According to DFT (PBE), a (010) slab of SnSi<sub>2</sub>Ge<sub>3</sub> [Imm2, #44] (H-capped slab of thickness 18.2 Å) has an E<sub>vac</sub> − E<sub>CBM</sub> of 3.66 eV.
At the PBE+D3(BJ) level, a (010) slab of AgCuS [Cmcm, #63] (film 13.7 angstroms in thickness) shows an E<sub>vac</sub> − E<sub>CBM</sub> of 4.26 eV.